Task: estimate the r2SCAN result for the (1 0 0) surface plane of antiperovskite InSc₃N (remark: on the Sc2N side of (100), nearest to Sc).
Answer: ΔE‡_diss(H₂O*, r²SCAN) 0.15 eV and transition-state (TS) energy for H₂O splitting at the r2SCAN level -0.65 eV